First-principles data

r²SCAN gives a Zr₂Hf₂C₃(1 0 0) slab (C2/m) (terminated by a half layer of C over HfZr) a surface energy γ of 2.68 J/m². HSE gives a substitutional Li impurity at the Zn site next to a substitutional Hf impurity at the In site in ZnGaInO₄ (P2/m) (ordered alloy) a total magnetic moment in charge state +2 of 2 μB, a total magnetic moment in charge state +1 of 1 μB and a total magnetic moment in charge state 0 of 0 μB. r²SCAN gives a neutral missing O atom (on the site with bonds of Zr 2.05, Zr 2.07, Zr 2.16 Å) in monoclinic ZrO₂ (neutral charge state) (remark: this method missed its lab check) a defect formation energy (reference: ½ O₂, isolated molecule) of 6.55 eV. r2SCAN+rVV10 predicts that a HfSrSb₂(0001) slab (R3̄m) (terminated by a half layer of Sr over Sb) has a surface energy γ of 1.15 J/m². r2SCAN with HSE06 band edges predicts that Mg on Y's site in YBO2Se (Cmc21) (in the growth that favours it most) (remark: further charges may be stable) has a formation energy ΔEf with the Fermi level at the center of the bandgap of 1.16 eV. r²SCAN gives the (331) surface of HgF2 (Fm-3m) (ending in F over Hg) a mean of the two principal surface stresses (tension positive) of 1.5 N/m. r2SCAN+rVV10 gives Td-IrTaTe₄ a minimum iridium–tellurium bond distance d_min of 2.65 angstrom and a minimum tantalum–tellurium bond distance d_min of 2.65 angstrom. r²SCAN gives a Zr₂MgN(101̄1) slab (R3̄m) (terminated by a half layer of Mg over Zr) a surface energy γ of 1.72 J/m². r2SCAN+rVV10 with HSE06 band edges predicts that a missing O atom in Te₄O₉ (R3̄) (Wyckoff position 18f (0.02, 0.17, 0.26)) (remark: further charges may be stable) has a ZPL of the conduction-band-to-defect transition (initial charge state +2) of 1.85 eV, a lattice relaxation energy for electron capture by the +2 charge state of 1.22 eV, a ⟨ħω⟩ (e⁻ capture, initial q = +2) of 53 meV, a lower bound on the electron–phonon coupling strength (Huang–Rhys S) for electron capture at defect charge +2 of 23.2 and a classical activation energy for non-radiative electron capture by a centre of charge +2 of 0.08 eV. HSE predicts that a HfSe₃(1 0 0) slab (P2₁/m) (terminated by Se over Se and Hf, from the bulk band edges) has a valence band maximum below the vacuum level of 5.43 eV. r2SCAN with HSE06 band edges gives a substitutional C impurity at the O site in PtP₂O₆ (Pmna) (Wyckoff site 4g, x = 0.25, y = 0.35, z = 0.25) (remark: further charges may be stable) an unpaired electron count at charge 0 of 2, an unpaired electron count at charge -1 of 1 and an unpaired electron count at charge -2 of 0.00. r2SCAN+rVV10 with HSE06 band edges gives Cl vacancy in tetragonal BiOCl (P4/nmm) (in the growth that favours it most) (remark: further charges may be stable) a formation energy at the VBM for charge state +1 of -1.99 eV, a formation energy at the VBM for charge state 0 of 1.32 eV and a formation energy at the VBM for charge state -1 of 4.71 eV.